Simulation summary

At the PBE level, C1 Hf1 N1 Zr1 (space group P4/mmm, No. 123) shows a formation enthalpy of -1.49 eV/atom.
According to PET-OMat-S (machine-learned potential), Re1 S4 Sn1 (space group P-6m2, No. 187) (remark: doubtful: it includes the strain energy of another functional's geometry) has a formation enthalpy of -0.11 eV/atom.
At the MACE-MPA-0 (machine-learned potential) level, In3 Ni3 Sb2 (space group Pmm2, No. 25) shows a formation enthalpy of 0.03 eV/atom.
According to SevenNet-l3i5 (machine-learned potential), Pt1 S2 Se2 Zr1 (space group P3m1, No. 156) (remark: doubtful: it includes the strain energy of another functional's geometry) has a formation enthalpy of -0.88 eV/atom.
At the PBE level, CaSrZr2O6 (space group P4/mmm) (remark: doubtful: it includes the strain energy of another functional's geometry) shows a formation enthalpy of -3.37 eV/atom.
At the PW91 level, Cd2 Cu1 O3 (space group Immm, No. 71) (remark: doubtful: it includes the strain energy of another functional's geometry) shows a formation enthalpy of -0.77 eV/atom.
According to vdW-DF, I2 S1 Si1 (space group C2/m, No. 12) has a formation enthalpy of -0.24 eV/atom.
According to PET-OMat-S (machine-learned potential), Pb1 Sc2 Zn1 (space group P4/mmm, No. 123) has a formation enthalpy of -0.33 eV/atom.